{"formula": "amorphous InGaO_x (In/Ga = 3/1)", "case": "In atom (bonded to 6 O at 2.09 to 2.36 Å), quenched sample no. 8, free of defects", "xc": "LAK on r²SCAN geometries", "remark": "such values missed their lab check, which had only other elements; a learned potential made the glass", "QCC C_Q for In-115 [MHz]": -210}
{"formula": "bare w-ZnO(10-10)", "case": "surface Zn atom (bonded to 3 O, and to O of the adsorbate; level with the adsorbate-free surface's top heavy atom) beside intact adsorbed MeOH, θ = 0.75 nm⁻²", "xc": "PBEsol ΔSCF on r²SCAN+rVV10 geometries", "XPS chemical shift of Zn 2p3/2 from the substrate component [eV]": 0.20}
{"formula": "cubic yttrium oxide", "sg": "Ia-3, No. 206", "case": "defect pair of calcium replacing yttrium and nitrogen replacing oxygen (Ca(Y)–N(O)), charge +2, spin 1, on the Y site with 6 O at a mean 2.28 Å, about C1 symmetry, nucleus: Y with 5 O at 2.13 to 2.28 Å and 1 N at 2.67 Å, 2.67 Å from the atom with the most spin", "xc": "PBEsol on HSE06 geometries", "remark": "the isotropic part lacks core polarization", "isotropic HFCC of ⁸⁹Y [MHz]": -3.03, "Y-89 axial HFCC b (A∥ = a_iso + 2b) [MHz]": -1.25}
{"formula": "gaseous NHBr2", "case": "name: dibromoamine", "xc": "binary-encounter-Bethe (BEB) theory on G0W0 levels//ωB97X-D3(BJ)", "remark": "not checked against measurements", "energy of the electron-impact ionisation cross-section maximum [eV]": 66}
{"formula": "beta-gallium oxide", "sg": "C2/m, No. 12", "case": "potassium replacing gallium (K(Ga)), octahedral Ga site, -2 charge state, free-carrier scattering neglected, directionally averaged", "xc": "r²SCAN + T-matrix and Boltzmann transport", "remark": "this method missed its lab check on dopants that give free carriers; the defect's scattering is probably a little low", "κ_L at 300 K with 1 × 10¹⁷ defects/cm³ [W/mK]": 18.7, "phonon heat conductivity for 1 × 10¹⁸ defects per cubic centimetre at 300 K [W/mK]": 18.7, "phonon contribution to the thermal conductivity at 300 K with 1 × 10¹⁹ defects per cm³ [W/mK]": 18.0, "lattice thermal conductivity κ_L (300 K, 1e20 defects/cm³) [W/mK]": 14.4, "lattice thermal conductivity at 300 K for a defect concentration of 1 × 10²¹ cm⁻³ [W/mK]": 7.43}
{"formula": "formation of W(SiH2CH3)(CH3)5 from W(CH3)6 and SiH2 via gas-phase insertion", "xc": "ωB97M-V//ωB97X-D3(BJ)", "remark": "this method missed its lab check on transition metals' reaction enthalpies", "molar reaction enthalpy Δ_rH at T = 298 K [kJ mol⁻¹]": -275.4, "Gibbs free energy change for the reaction at 100 °C and 1 bar [kJ mol⁻¹]": -217.0, "Gibbs free energy change for the reaction at 200 °C and 1 bar [kJ mol⁻¹]": -201.0, "Gibbs free energy change for the reaction at 300 °C and 1 bar [kJ mol⁻¹]": -185.2, "Gibbs free energy change for the reaction at 400 °C and 1 bar [kJ mol⁻¹]": -169.4}
{"formula": "Si–Si bond scission in SiHF2-SiH3 (Si cluster model) by aqueous F⁻ in the presence of NH4⁺", "case": "3 additional explicit water molecules, 1 M preassociated etchant, associative pathway", "xc": "PBE0-D3(BJ)/SMD//B3LYP-D4", "remark": "this method missed its lab check; in ωB97M-V/SMD it lies below a neighboring minimum, so is no barrier from that side", "relative free energy of TS3 (2 H transfers, 25 °C, isolated reactants = 0) [kJ mol⁻¹]": 33.2}
{"formula": "SiH2I2 adsorption complex on clean Ta(110)", "case": "coverage 0.81 per nm², reacted: split into SiH (on Ta), H (on Ta) and 2 × I (on Ta), 1 Si-H and 2 I-Si bonds opened", "xc": "rev-vdW-DF2", "remark": "the same calculation in r2SCAN+rVV10 missed its lab check", "reactive chemisorption energy, gas-phase reference (negative = exothermic) [eV]": -6.64}
{"formula": "AlN (0001) face with adsorbed fluorine (F/top-layer Al atomic ratio = 0.75)", "case": "surface Al atom (bonded to F and 3 N; 1.8 Å below the adsorbate-free surface's top heavy atom; Al-F 1.66 Å, Al-N 1.88 to 1.91 Å) beside intact adsorbed Hf(NMe2)4, θ = 1.00 nm⁻²", "xc": "r²SCAN ΔSCF on r²SCAN+rVV10 geometries", "remark": "its lab check passed, but had no case like this; the slab has an unscreened polarization field; partly dissociated, with a bond stretched by over 18%; a bond of the surface opens", "final-state (screening) contribution to the Al 2p3/2 binding energy shift from the substrate line [eV]": 0.35}
{"formula": "AlH(CH3)2Cl* + NiCl* → AlH(CH3)Cl* + Ni(CH3)Cl* step on the (10-11) surface of Ni2Al3 with Al termination", "xc": "harmonic transition-state theory on r²SCAN+rVV10//rev-vdW-DF2", "remark": "the same calculation in rev-vdW-DF2 missed its lab check on barriers", "log10 of the forward rate coefficient in s⁻¹ per surface site at 200 °C, for unit coverages of the reactants": 4.7, "log10 of the forward rate coefficient in s⁻¹ per surface site at 300 °C, for unit coverages of the reactants": 6.0, "log10 of the forward rate coefficient in s⁻¹ per surface site at 400 °C, for unit coverages of the reactants": 6.8, "log10 of the backward rate constant in site⁻¹ s⁻¹ at 300 °C and unit coverages": 4.3}
{"formula": "the reaction SiH4* + F* → SiH3* + HF* on Si/Ti-terminated Ti5Si3(0001)", "xc": "rev-vdW-DF2", "remark": "not checked against measurements; the program warned about an electronic state", "reaction energy relative to isolated adsorbed species, without coadsorbate interactions [eV]": 2.36}
{"formula": "otherwise clean Si(111)-2×2 with adatoms", "case": "loss peak (mostly the Si-H stretch of SiH bonded to four Si) in the infrared difference spectrum (after less before, reacting groups only, field normal to the surface, 20 cm-1 line width) of the step H* + H* → H2(g) (at an adatom and the nearest rest atom (Si-H and Ge-H)), 1.5 nm² cell", "xc": "r²SCAN+rVV10", "remark": "the product may have lower forms", "wave number (harmonic) [cm^-1]": 2121}
{"formula": "LiF(100) slab", "case": "ligand transfer F* + AlCl2(CH3) → Cl* + AlFCl(CH3), which hands Cl to a top Li atom (originally bonded to 5 F), surface unit cell of 1.18 nm²", "xc": "r²SCAN+rVV10", "Bader charge of the reacting F at the TS [e]": -0.93, "Bader charge of the reacting Al at the TS [e]": 2.49, "Bader charge of the reacting Cl at the TS [e]": -0.87}
{"formula": "additional B atom in a-Ti37Al27C36", "case": "mean over sampled cells, zero-point vibrations neglected", "xc": "PBEsol on rescaled r²SCAN geometries", "remark": "not checked against measurements; for H in metallic glasses such barriers are mostly above the measured ones; a learned potential made the glass", "E_a,P per atom (α-rhombohedral B as reference) [eV]": 1.50}
{"formula": "Hf–N bond cleavage in HfF3-NHHf(OH)3 (a cluster model of an oxidized hafnium nitride surface) by HF in aqueous solution", "case": "3 additional explicit waters, etchant concentration 1 mol/L, via initial coordination of the entering group to the metal", "xc": "ωB97M-V/SMD//B3LYP-D4", "remark": "this method missed its lab check; the change with temperature is unreliable; the metal has fewer neighbors than in many solids, so may react far more easily than its film; the metal may hold too few waters; ωB97M-V's barriers on metals are below measured ones; forms with a further bridge, which can be much lower, were left out", "Gibbs free energy barrier at 80 °C (largest rise from the reactants or any preceding minimum) [kJ mol⁻¹]": 70.2, "per-bond log10 TST rate (rate in s⁻¹) for 1 M etchant at T = 80 °C": 2.5}
{"formula": "BiSbTe3", "sg": "P2/m, No. 10", "case": "titanium replacing antimony (Ti(Sb)), chemically ordered alloy", "xc": "HSE06", "remark": "a charge may not be stable; this method missed its lab check", "most positive thermodynamically stable charge state [e]": 1, "minimum stable charge q_min [e]": 0.00}